First-principles data

## YFeAl4(001) slab (Pmma), film 6.7 angstroms in thickness
PET-OMat-S (machine-learned potential) results
surface energy: 1.16 J/m^2

## Mg2Zn3S4O (C2)
DFT-r2SCAN results
effective mass of electrons: 0.24 m₀

## CoNi3Al3(110) slab (Imm2), film 10.5 angstroms in thickness
MACE-MPA-0 (machine-learned potential) results
surface energy: 1.31 J/m^2

## CsPbBr3(100) slab (Cmcm), film 4.5 angstroms in thickness
DFT-PBEsol results
conduction band minimum below the vacuum level: 2.92 eV

## marcasite-type OsTe2(010) slab, film 12.8 angstroms in thickness
MACE-MPA-0 (machine-learned potential) results
surface energy: 0.77 J/m^2

## Rh2ZnSn4 (R-3m), gallium replacing zinc, on 1 of 4 sublattice sites
DFT (LDA) results
N(E) within ~0.4 eV of EF: 0.444 states/eV per atom

## K3ZrNb2O9 (P-3m1), Sb substituting for Nb, 1 in 6
HISS results
N(E) within ~0.4 eV of EF: 0.320 states/eV per atom

## Ti2NbRh3(110) slab (P4/mmm), film 4.1 angstroms in thickness
optB88-vdW results
N(E) within ~0.2 eV of EF: 1.205 states/eV per atom

## ScMnGe(001) slab (I4/mmm), film 13.4 angstroms in thickness
PBEsol+SOC results
surface energy: 0.96 J/m^2

## Co3Si7 (Im-3m), germanium replacing silicon (4-fold site), dopant: Ge, 7.14%
DFT (LDA) results
calculated energy of the lowest unoccupied state relative to the highest occupied state: 0.121 eV

## delta′-Ti2N (I41/amd), Na substituting for Ti, 1 in 20
DFT-PBEsol results
N(E) within ~0.4 eV of EF: 0.542 states/eV per atom

## KNaTeBr6 (P312), neutral bromine vacancy, 27-atom supercell, elemental reference states
DFT-r2SCAN results
energy of formation: 1.64 eV